Calculated properties

compound  symmetry  case  theory  remark  result
(0001)-oriented β-Si3N4 with surface concentrations of 6.0 × 10¹⁴ NH2/cm² and 6.0 × 10¹⁴ NH/cm²  -  N atom (in C2H10N3Si; bonded to 2 C and Si) of the adsorbed product of the step N-SiH(NMe2)2* + N2H4 → N-SiH(NMe2)(NHNH2)* + HNMe2 (earlier: SiH(NMe2)3 binds at N-H and loses NMe2 as HNMe2), adsorbed at a surface density of 0.67 × 10¹⁴ per cm²  r2SCAN on r2SCAN+rVV10 geometries  the product may have lower forms  Bader charge of N (ground state) -1.54 e; Bader charge of N (with the core hole, counting its charge) -1.32 e; adsorbate's gain of Bader electrons with the core hole (which overstates the charge transfer) 0.11
clean AlN(10-10)  -  surface N atom (bonded to 3 Al, and to Si of the adsorbate; 0.2 Å above the adsorbate-free surface's top heavy atom) beside reacted SiH2I2 (split into H2ISi (on Al and N) and I (on Al)), adsorbed at a surface density of 1.08 × 10¹⁴ per cm²  r2SCAN on r2SCAN+rVV10 geometries  other products may be lower  Bader charge of N (ground state) -2.38 e; Bader charge of N (with the core hole, counting its charge) -1.78 e
bare β-Ga2O3(010)  -  N atom (in C6H16NSi; bonded to 2 C and Si, and to Ga of the surface) of reacted SiH3(NiPr2) (split into C6H16NSi (on Ga and O) and H (on Ga)), coverage 0.73 per nm²  r2SCAN on r2SCAN+rVV10 geometries  the surface is metastable, as it has a lower form; other products may be lower  Bader charge of N (ground state) -1.31 e; Bader charge of N (with the core hole, counting its charge) -1.23 e; adsorbate's gain of Bader electrons with the core hole (which overstates the charge transfer) 0.32
wurtzite GaN  P63mc  interstitial Ru, charge 0  r²SCAN  the ground state's spin is unsure  Bader charge of N (one atom 4.1 Å from the defect's centre) -1.61 e
Si(111), with one CH3 on each top Si atom  -  N atom (in N2O; bonded to N, and to C of the surface) of reacted N2O (turned into CH3N2O (with CH3 from the slab, on Si)), coverage 0.87 per nm²  r2SCAN on r2SCAN+rVV10 geometries  other products may be lower; less sure, as electrons probably drifted into a level that the hole pulls down  Bader charge of N (with the core hole, counting its charge) -0.74 e; adsorbate's gain of Bader electrons with the core hole (which overstates the charge transfer) 0.84
zinc-blende BN  -  substitutional Si impurity at the B site paired with a substitutional Be impurity at the B site, charge 0, atom: N with 2 B at 1.53 Å, 1 Si at 1.65 Å and 1 Be at 1.66 Å, 1.7 Å from the defect  r²SCAN  -  Bader charge of N (ground state) -2.29 e; change in the Bader charge of N (from the perfect crystal) -0.10 e
OH-terminated m-ZrO2(001) (7.5 bridging OH nm⁻²)  -  N atom (in C4H13HfN2O; bonded to 2 C and Hf; one of 2 alike) of the adsorbed product of the step O-Hf(NMe2)3* + H2O → O-Hf(NMe2)2(OH)* + HNMe2 (earlier: Hf(NMe2)4 binds at O-H and loses NMe2 as HNMe2), adsorbed at a surface density of 0.93 × 10¹⁴ per cm²  r2SCAN on r2SCAN+rVV10 geometries  the product may have lower forms  Bader charge of N (ground state) -1.29 e; Bader charge of N (with the core hole, counting its charge) -1.20 e; adsorbate's gain of Bader electrons with the core hole (which overstates the charge transfer) 0.17; range of the initial-state N 1s shifts over the like atoms (highest less lowest) 0.12 eV
dried amorphous SiO2, with strained, exposed Si and 1.4 free OH per nm²  -  N atom (in C2H8NSi; bonded to 2 C and Si) of reacted SiH3(NMe2) (split into C2H8NSi (on O) and H (on Si)), coverage 0.69 per nm²  r2SCAN on r2SCAN+rVV10 geometries  one small patch, and a learned potential made the glass; the surface is metastable, as it has a lower form; other products may be lower  Bader charge of N (ground state) -1.57 e; Bader charge of N (with the core hole, counting its charge) -1.34 e; adsorbate's gain of Bader electrons with the core hole (which overstates the charge transfer) 0.11
OH-terminated m-HfO2(001) (7.6 bridging OH nm⁻²)  -  N atom (in C9H17N2Zr; bonded to 2 C and Zr, and to Hf of the surface; one of 2 alike) of the adsorbed product of the step O-H* + ZrCp(NMe2)3 → O-Zr(C5H5)(NMe2)2* + HNMe2, adsorbed at a surface density of 0.95 × 10¹⁴ per cm²  r2SCAN on r2SCAN+rVV10 geometries  the product may have lower forms  Bader charge of N (ground state) -1.23 e; Bader charge of N (with the core hole, counting its charge) -1.19 e; adsorbate's gain of Bader electrons with the core hole (which overstates the charge transfer) 0.22; range of the initial-state N 1s shifts over the like atoms (highest less lowest) 0.30 eV
OH-terminated anatase TiO2(001) (4.7 terminal OH nm⁻²)  -  N atom (in C4H12NSi; bonded to 2 C and Si) of the adsorbed product of the step O-H* + SiH2(NEt2)2 → O-SiH2(NEt2)* + HNEt2, adsorbed at a surface density of 0.78 × 10¹⁴ per cm²  r2SCAN on r2SCAN+rVV10 geometries  the real surface's full reconstruction is left out; the product may have lower forms  Bader charge of N (ground state) -1.58 e; Bader charge of N (with the core hole, counting its charge) -1.34 e; adsorbate's gain of Bader electrons with the core hole (which overstates the charge transfer) 0.11